A C atom (bonded to H and 2 C, and to Ru of the surface; one of 5 alike) of intact adsorbed benzaldehyde on bare Ru(0001) surface (areal coverage of 0.99 per square nanometer) was studied in PBEsol ΔSCF on r2SCAN+rVV10 geometries (remark: not checked against measurements), where its core-level C 1s binding-energy shift (relative to C bonded to H and 2 C in gaseous benzaldehyde, 1.39 and 1.39 Å from its heavy neighbours, after adding the adsorbate-free surface's work function) equals -1.29 eV.

Within harmonic transition-state theory on optB88-vdW//rev-vdW-DF2, CH₃CH(CH₃)NCHCH_ads → CH₃C(CH₃)NCHCH_ads + H_ads on silicon-terminated NiSi₂(111) (remark: the same calculation in rev-vdW-DF2 missed its lab check on barriers) is found to have a log10(kf/s⁻¹) at 200 °C of -1.1, a log10(kf/s⁻¹) at 300 °C of 1.3, a log10(kf/s⁻¹) at 400 °C of 2.9 and a log10 of the reverse rate constant in s⁻¹ at 300 °C, per site at unit coverages of 8.5.